First-principles data

Calculations on an In atom (with a share of the trapped electrons; neighbours O at 2.09, 2.21, 2.28 and 2.36 Å; nearest metal Zn at 2.52 Å; 2.92 Å from the defect) at interstitial H (charge -1; as a hydroxyl; nearest metals Zn at 2.6 Å, Ga at 2.7 Å, In at 2.7 Å, Zn at 2.8 Å and Ga at 2.8 Å) in glassy InGaZnO4 with LAK on r2SCAN geometries (remark: such values missed their lab check, which had only other elements; a learned potential made the glass; metals trap two of the electrons, and in HSE06 such forms are almost never as stable as charge +1) yield a ¹¹⁵In NMR quadrupolar coupling parameter C_Q of -362 MHz and an asymmetry parameter of the nuclear quadrupole interaction of 0.35.